Simulation summary

[DFT-PBEsol] BTO in P3m1: CBM effective mass = 1.64 m_0 [measured: BaTiO3 (phase not stated): electron mass = 10 m_e (smallest effective mass, slightly oxygen-deficient)]
[DFT-HSE06] RuInF₆ in R3̄m (remark: not the ground state): CBM effective mass = 0.73 m_0
[r2SCAN+D3(BJ)-ATM+SOC] C₄H₂₀B₄Br₂N₂O₆ in P1̄, at 3 GPa (remark: doubtful): CBM effective mass = 9.20 m_0
[TM] Ta₃NbO₁₀ in Cm, at 8 GPa: CBM effective mass = 0.84 m_0
[DFT-PBEsol] wurtzite beryllium oxide in P6₃mc, -3.6% uniaxial strain along [1-100], other dimensions held: CBM effective mass = 0.61 m_0
[DFT-PBEsol] aluminum selenide in I4₁md: CBM effective mass = 0.31 m_0
[DFT-PBEsol] HgMg₂Zn₂STe₄ in P1, on the lattice of HgZn2Cd2STe4: CBM effective mass = 0.10 m_0
[mBEEF] MnC₁₈N₅H₁₆O₄ in P1̄, +4.5% uniaxial strain along [001] (remark: doubtful): CBM effective mass = 3.14 m_0
[DFT-r2SCAN] CsTiSe₂ in C2/c, -3% biaxial strain in the (100) plane (remark: doubtful): CBM effective mass = 2.03 m_0
[DFT (LDA)] Ba2InGaO5 in Cm, +0.5% biaxial strain in the (001) plane: CBM effective mass = 0.31 m_0
[HSE06+D3(BJ)] SnI₃F in Pnma, at 4.5 GPa: CBM effective mass = 0.34 m_0
[DFT-PBEsol] LiNCO in R3̄: CBM effective mass = 2.65 m_0
[DFT-HSE06] silica in P6₃22, -0.8% uniaxial strain along [11-20]: CBM effective mass = 0.57 m_0 [measured: SiO2 (amorphous): electron mass = 0.5 m_e (film, tunnelling effective mass, thermally grown thin oxide, Fowler-Nordheim tunnelling)]
[rVV10] Ge₃H₁₀Cl₂N₂O₄ in P1̄ (remark: doubtful): CBM effective mass = 0.96 m_0
[PBEsol+D3(BJ)] PbCd₄S₅ in Imm2: CBM effective mass = 0.82 m_0
[DFT (LDA)] SrPb₂Te₃ in P3̄m1: CBM effective mass = 0.16 m_0
[EV93] Sc₃Y₂Ga₂N₇ in R3m, -1.2% biaxial strain in the (0001) plane: CBM effective mass = 0.37 m_0
[DFT-PBEsol] Cs₈SeSTe₂ in P2/m: CBM effective mass = 0.32 m_0
[DFT-PBEsol] PbTaNO₂ in P4/mmm (remark: doubtful): CBM effective mass = 0.45 m_0
[DFT-r2SCAN] MgCd3Hf4N8 in C2, on the lattice of MgZn3Hf4N8: CBM effective mass = 0.48 m_0
[vdW-DF2] barium stannate in R3̄, at 10 GPa: CBM effective mass = 0.38 m_0 [measured: BaSnO3 (Pm-3m): electron mass = 0.4 m_e (film, 298 K, La-doped, epitaxial on (001) SrTiO3, from thermopower vs carrier density)]
[non-SCC DFTB+LJ (tight binding)] C₈H₁₀N₂ in P2₁/c, at 4 GPa (remark: doubtful): CBM effective mass = 7.17 m_0
[DFT-PBEsol] Be₄CdSe₂Te₃ in R3m (remark: doubtful): CBM effective mass = 0.37 m_0
[r2SCAN+D3(BJ)] C12H8AuN5O3 in C2, -0.75% biaxial strain in the (001) plane: CBM effective mass = 3.43 m_0